DFT results

- trigonal Ag2ThN2 [P-3, trigonal], pressure: 6 GPa: mBJ hole mass (harmonic mean over directions) 1.252 m_e